Calculated properties

crystal  space group  case  functional  remark  result
ordered PbSe0.5Te0.5  #59  I replacing Te (I(Te)), substitution level 1/8  WC  -  calculated HOMO-LUMO gap 0.000 eV
perovskite RbUO3  -  Tl replacing Rb (Tl(Rb)), substitution level 1/7  r²SCANh  -  calculated HOMO-LUMO gap 2.586 eV; net spin magnetic moment per cell 7 μB; maximum site-projected spin moment 0.891 μB
Cs2BeO2  #12  neutral O vacancy (V(O)) (next to 2 Be), supercell of 30 atoms  GW (G0W0 from r²SCAN)  -  calculated HOMO-LUMO gap 2.291 eV
stannite Cu2CdSiTe4  I-42m  W substituting for Cd, 1 in 4  HSE06  doubtful: the moment doesn't fit the electron count, so bands are partly filled on this k-mesh  calculated HOMO-LUMO gap 0.000 eV; net spin magnetic moment per cell 2.25 μB; maximum site-projected spin moment 1.628 μB
Ca2RuAgO6  R3  K substituting for Ca (site 1 of 2), 1 in 14  HISS  doubtful: the run may have ended in a false, metastable or unconverged electronic or spin state  calculated HOMO-LUMO gap 0.000 eV
NaCuZrTe3  #62  Sb replacing Te (Sb(Te)) (next to 2 Na and 3 Zr), substitution level 1/24  r²SCAN+D3(BJ)-ATM  -  calculated HOMO-LUMO gap 0.000 eV
Tl3FeCl5  Fmmm  neutral Tl vacancy (14-fold site), 36-atom cell  HSE06  -  calculated HOMO-LUMO gap 0.039 eV; net spin magnetic moment per cell 17 μB
HfTiNiSi2  #119  -  r²SCAN+rVV10  -  calculated HOMO-LUMO gap 0.000 eV